MgTiAs2O8 [Cmm2] by DFT-r2SCAN → modulus of elasticity in shear 123 GPa, elastic modulus 310 GPa